Computed values

CdZn3Se4 [Amm2], Br substituting for Se (next to 2 Cd and 2 Zn), 1 in 16 by r2SCAN+D4 (remark: doubtful: it includes the strain energy of another functional's geometry) => substitution energy E_sub 1.2 eV
molybdenum mononitride [P63/mmc, hexagonal], La on the Mo site (site 1 of 2), 1 in every 16 substituted by LDA (remark: doubtful: it includes the strain energy of another functional's geometry) => substitution energy E_sub 1.4 eV